Calculated properties

Calculations on an unsupported (111) nanosheet comprising 6 cationic layers of orthorhombic Pca21-ZrO₂ (polar axis c, with 1 × (OH⁻ added on the positive face and H⁺ added on the negative face), doped with 1 Al for Zr and 1 interstitial H per 46 Å² cell, dopants in the outermost cation layer at the polarization's negative face) with r2SCAN+rVV10 (remark: this method missed its lab check; includes a lasting rearrangement of the host) yield a segregation energy E_seg relative to the slab centre (negative = favourable) of -1.149 eV per Al.